rutile SnO2 (P42/mnm), N on O's site next to Sb on Sn's site, charge +1, spin 1/2, about Cs symmetry, nucleus: Sn with 5 O at 2.02 to 2.07 Å and 1 N at 2.14 Å, 2.14 Å from the atom with the most spin
functional: DD-PBE0 on HSE06 geometries
net spin on the atom (in its Voronoi cell): -0.005 electrons

dangling bond of O3≡Si• type near the Si(001)/SiO2 interface, 3.1 Å into the amorphous SiO2 from interface 1, total charge 0, reaction: Si• + H2O → Si-OH + H
functional: HISS
remark: one path at one site in one model; the bonds that change differ from those named; the released atom ends up bonded, not free; not checked against measurements
reverse barrier: 1.81 eV

Ga dangling bond with N_3 back-bonding and an added O, near the Al2O3-on-Al0.25Ga0.75N(0001) interface, 0.8 Å deep in Al0.25Ga0.75N, interface 1, Ga-face (0001) Al0.25Ga0.75N/Al2O3
functional: HSE06 hybrid DFT
remark: one site in one model; shallow levels aren't counted; a lower structure may be missing; the passivant also bonds to other atoms
stable charge with the Fermi level at the VBM of Al0.25Ga0.75N: 1 e
stable charge with the Fermi level at the CBM of Al0.25Ga0.75N: -1 e

Cu(110) surface, no adsorbates or surface termination groups, reaction WCl5 → WCl4* + Cl* (dissociative adsorption), lateral cell area of 1.08 nm²
functional: RPBE//r²SCAN+rVV10
remark: r2SCAN+rVV10 missed its lab check on barriers
activation barrier (from the adsorbed state): 0.19 eV
transition-state energy (relative to the separated reactants): -1.10 eV
reverse barrier: 0.02 eV

a-InGaZnO4 (low density, 5.24 g/cc), O atom (neighbours Zn at 1.97 Å (which has 4 O), In at 2.14 Å (3 O), In at 2.19 Å (6 O), In at 2.25 Å (5 O); 2.92 Å from the defect) at an O vacancy holding one H (charge 0; as H on metal; the missing O was bonded to 2 In and 2 Zn; nearest metals Zn at 1.8 Å, Zn at 2.0 Å, Ga at 3.3 Å, In at 3.3 Å and In at 3.4 Å)
functional: r2SCAN meta-GGA
remark: a learned potential made the glass; it may ionize in a larger cell; this form is never the stable one in HSE06
net s spin on the atom (in its PAW sphere): 0.012 electrons
net p spin on the atom (in its PAW sphere): 0.086 electrons

near-interface V_O–F complex for SiO2 on polar-face 4H-SiC, 2.6 Å from interface 1 on the amorphous SiO2 side, Si-face (0001) 4H-SiC/SiO2 interface
functional: r2SCAN meta-GGA
remark: one site in one model; the passivant doesn't stay bonded at the defect; not checked against measurements
binding energy (positive if bound) relative to a free F atom (Fermi level at the CBM of 4H-SiC): 5.73 eV

3C-SiC crystal (F-43m) with 1.5×10²¹ zinc atoms per cubic centimeter incorporated on 3.12% of its carbon sites, non-SOC calculation, ordered array of neutral impurities, host at its undoped r2SCAN lattice constants
functional: r2SCAN meta-GGA
remark: not checked against measurements; the valence band edge is ill-defined
calculated mean energy of the second-lowest majority-spin impurity band in the gap (above the valence band edge): 1.24 eV
calculated bottom of the second-lowest majority-spin impurity band in the gap (above the valence band edge): 1.11 eV
calculated top of the second-lowest majority-spin impurity band in the gap (above the valence band edge): 1.43 eV
filling of the second-lowest majority-spin impurity band in the gap: 100 %
share on Zn of the second-lowest majority-spin impurity band in the gap: 27 %
share on Zn's neighbors of the second-lowest majority-spin impurity band in the gap: 27 %

HfZrO4 (Pc), Sc on Hf's site next to a vacancy of O, on the O site with 2 Hf + 1 Zr neighbours at a mean 2.11 Å, net spin 0 μB at charge +1 and 1 μB at charge 0
functional: HISS
remark: such barriers missed their lab check, and real ones can be far lower
classical capture barrier from the configuration-coordinate curves (electron capture at charge +1): 0.09 eV
Marcus capture barrier (electron capture at charge +1): 0.07 eV